Computed values

Cs2CaTa2O7 (space group I4/mmm, #139) / DFT-r2SCAN / ΔE_f -2.92 eV per atom